{"compound": "InCu3Pd4", "space_group": "No. 123", "method": "r2SCAN", "E_form [eV per atom]": -0.30}
{"compound": "La2Ni4PtSb3", "space_group": "P-4m2", "method": "r2SCAN", "volume-normalised absorption cross-section of a small spherical particle in water over 400–700 nm [μm²/μm³]": 19, "volume-normalised absorption cross-section of a small spherical particle in water over 700–1350 nm [μm²/μm³]": 6.6}
{"compound": "FrCuUSe3", "space_group": "Cmcm", "method": "r2SCAN+rVV10", "Bader partial charge averaged over Fr sites [e]": 0.81, "Bader partial charge averaged over Cu sites [e]": 0.34, "Bader partial charge averaged over U sites [e]": 1.95, "Bader partial charge averaged over Se sites [e]": -1.03}
{"compound": "CeNa5S4", "space_group": "No. 71", "method": "r2SCAN+rVV10", "magnetic polarization J [T]": 0.047}
{"compound": "AgPt2Ca2", "space_group": "No. 15", "method": "r2SCAN", "Ca 3d contribution to N(E_F) in states per eV per Ca atom": 0.19, "Pt 5d contribution to N(E_F) in states per eV per Pt atom": 0.15, "Ag 4d contribution to N(E_F) in states per eV per Ag atom": 0.044}
{"compound": "SrBa8Sb6", "space_group": "No. 148", "method": "r2SCAN+rVV10", "bulk/shear modulus ratio": 2.19, "longitudinal wave velocity [km/s]": 3.10, "transverse speed of sound [km/s]": 1.65, "Debye sound velocity v_D [km/s]": 1.84, "Debye temperature θ_D [K]": 156, "κ_L,min [W/m·K]": 0.29}
{"compound": "Au2Cu", "space_group": "No. 139", "method": "r2SCAN", "CIELAB lightness L*": 82, "CIELAB red-green coordinate a*": 3, "b* (CIELAB color)": 11, "colour coordinate C* (CIELAB)": 11}
{"compound": "CoCe2BaN4", "space_group": "No. 63", "method": "r2SCAN shifted to the HSE06 gap", "refractive index n_a at 589 nm": 3.87, "refractive index along the b axis at 589 nm": 3.42, "n_c(589 nm)": 4.17}